Calculations on hexagonal Pd2Si(11-21) covered by C15 ZrW2(111) with r²SCAN+rVV10 yield an interfacial work of separation of 4.42 J m⁻², a shortest interatomic distance across the interface of 2.45 Å and a work function difference (ZrW2 minus Pd2Si) of -0.162 eV.